ωB97X-D3(BJ) predicts that the product complex of the gas-phase ligand exchange PtH2(MeCp)(CH3) + AlH3 → PtH3(MeCp) + AlH2(CH3) (singlet) has a Pt-C bond length (bond that breaks during the reaction) of 3.84 Å, a MBO of the Pt–C bond that breaks in the reaction of 0.00, an Al-H bond length (bond that breaks during the reaction) of 3.66 Å, a MBO of the Al–H bond that breaks in the reaction of 0.00, a Pt–H distance (bond formed in the reaction) of 1.56 Å and a bond order (Mayer) of the Pt–H bond formed on going from reactants to products of 0.83. ωB97X-D3(BJ) predicts that the TS of the protolysis Pt(CH<sub>3</sub>)(OH)(CO)<sub>2</sub>(g) + H<sub>2</sub>O(g) → Pt(OH)<sub>2</sub>(CO)<sub>2</sub>(g) + CH<sub>4</sub>(g) (singlet path) has a distance between the Pt and C atoms of the bond being broken of 2.44 Å, a Pt–C Mayer BO (bond being broken) of 0.39, a distance between the H and O atoms of the bond being broken of 1.26 Å, a H–O Mayer BO (bond being broken) of 0.44, a r(Pt–O) for the bond being formed of 2.23 Å and a Mayer bond order of the developing platinum–oxygen bond of 0.36.